DFT results

Within RPBE//rev-vdW-DF2, the reaction Ir(EtCp)(chd)* + H* → Ir(chd)* + EtCpH* on Ir(100) (EtCpH: 1-ethylcyclopentadiene, chd: 1,3-cyclohexadiene) (remark: an adsorbed state has a lower form, perhaps behind a barrier; only an estimate, as no saddle converged) is found to have an activation barrier from the separately adsorbed reactants of 0.52 eV.